Task: estimate the transition-state theory on rev-vdW-DF2//r2SCAN+rVV10 result for the reaction Ir(MeCp)(chd) → Ir(MeCp)* + chd (Ir(MeCp)(chd) = (1,3-cyclohexadiene)(methylcyclopentadienyl)iridium) on amorphous SiO₂ surface with an OH density of 4.1 nm⁻² (1.45 nm² cell, gas at 10 Pa) (remark: this method missed its lab check on sticking probabilities; one patch of a glass that a learned potential made; the products lie above the transition state; the slab has a lower form; with estimated vibrations).
Answer: decadic logarithm of the rate coefficient in s⁻¹ for reaction out of the adsorbed state at 250 °C -7.0

Q: What does transition-state theory on optB88-vdW//r2SCAN+rVV10 give for the reaction O-[C3H9Si]* + Ru(EtCp)2 → O-Ru(EtCp)* + [C3H9Si]EtCp (Ru(EtCp)2 = bis(ethylcyclopentadienyl)ruthenium) at a full inhibitor layer of (dimethylamino)trimethylsilane (bound by SiMe3(NMe2) + H* → SiC3H9* + C2H7N; 3.1 per nm²) on monoclinic HfO₂(1̄11) hydroxylated to 2.3 OH/nm² at terminal sites and 2.3 OH/nm² at bridging sites (1.31 nm² cell, gas at 10 Pa) (remark: not checked against measurements; from a constrained structure, not a true saddle; with estimated vibrations)?
A: The log10 of the fraction of impinging molecules that react at 250 °C is -54.9.